CuO₁₂P₃TiZn [R3c] / r²SCAN / in-plane (ab) electron effective mass 11 m_0 / electron effective mass along [001] 16 m_0